Computed values

Crystal & Symmetry & Case & Theory & Remark & Result \\
\hline
copper (Cu) & Fm$\bar{3}$m, No. 225 & (111) cleavage through a layer of interstitial H, 36.17 H atoms/nm² (2 per primitive in-plane cell), charge-neutral supercell, cleaved between atomic layers 2.06 Å apart & r2SCAN+rVV10 on r2SCAN geometries & the guests by themselves already part the crystal & change in the relaxed work of separation per H atom (its segregation energy from the crystal to the new surface, negative if it embrittles) -0.57 eV; relative change in the relaxed work of separation (from the pure crystal's) -88.3 % \\
Al & Fm-3m & cleavage through a sheet of interstitial H in the (111) plane, 1.61 H per nm² or 1 per 9 primitive cells of the plane, neutral cell, cut between atomic planes 2.30 Å apart & RPBE on rescaled r2SCAN geometries & - & change in the relaxed work of separation per H atom (its segregation energy from the crystal to the new surface, negative if it embrittles) -0.51 eV; relative change in the relaxed work of separation (from the pure crystal's) -8.5 % \\
AlN & P63mc & cleavage through a sheet of interstitial H in the (10-10) plane, wurtzite structure, 1.62 H per nm² or 1 per 4 primitive cells of the plane, neutral cell, cut between atomic planes 1.79 Å apart, with Al and N outermost on both sides & r²SCAN & not checked against measurements; may depend on the slab's thickness & change in the relaxed work of separation per H atom (its segregation energy from the crystal to the new surface, negative if it embrittles) -3.10 eV; relative change in the relaxed work of separation (from the pure crystal's) -16.6 %; relaxed work of separation (both faces together) 4.04 J/m² \\
molybdenum (Mo) & Im$\bar{3}$m, No. 229 & (100) cleavage through a layer of interstitial H, 10.07 H atoms/nm² (1 per primitive in-plane cell), charge-neutral supercell, cleaved between atomic layers 1.58 Å apart & PBEsol on rescaled r2SCAN geometries & may be of another magnetic state; may depend on the slab's thickness & change in the relaxed work of separation per H atom (its segregation energy from the crystal to the new surface, negative if it embrittles) -1.13 eV; relative change in the relaxed work of separation (from the pure crystal's) -25.9 % \\